Computed values

Within r2SCAN shifted to the HSE06 gap, rhombohedral RaMg(CO3)2 (R-3m) is found to have an ordinary refractive index at 589 nm of 1.72 and a refractive index along the c axis at 589 nm of 1.56.
Within r2SCAN shifted to the HSE06 gap, RbTl2RuF8 (P2/m) is found to have a RI at 589 nm (38° from the c axis) of 1.64, a refractive index at 589 nm for light polarized along b of 1.63 and a refractive index at 589 nm in a direction 31° from the a axis of 1.83.